First-principles data

[RPBE ΔSCF on r2SCAN+rVV10 geometries] distorted cubic TaN(100) without adsorbates, surface Ta atom (bonded to 5 N, and to F of the adsorbate; 0.5 Å below the adsorbate-free surface's top heavy atom; one of 2 alike) beside reacted XeF2 (split into Xe (on Ta) and 2 × F (on Ta)), coverage 0.65 per nm² (remark: its lab check passed, but had no case like this; the thin slab distorts; the surface is metastable, as it has a lower form; the slab is probably too thin, so it may be 0.4 eV off; other products may be lower): core-level Ta 4f7/2 binding-energy shift (relative to the substrate's own line) = 0.23 eV